DFT results

r²SCANh run on Li₂WO₃(TeO₃) (P2₁/c) finished: calculated least direct gap = 4.84 eV